* cubic TiNbVW (F-43m), (001)-plane biaxial strain: -1.5%: optB88-vdW density of states within about 0.2 eV of the Fermi level 1.659 states/eV per atom, mean Fermi velocity 3.822 10⁵ m/s, energy relative to the unstrained cell 5.599 meV/atom, mean in-plane stress, positive in tension -4.063 GPa
* tetragonal Hf4RhZn (P4/mmm), (001)-plane biaxial strain: +3%: TM density of states within about 0.2 eV of the Fermi level 0.639 states/eV per atom, energy relative to the unstrained cell 20.28 meV/atom, mean in-plane stress, positive in tension 5.730 GPa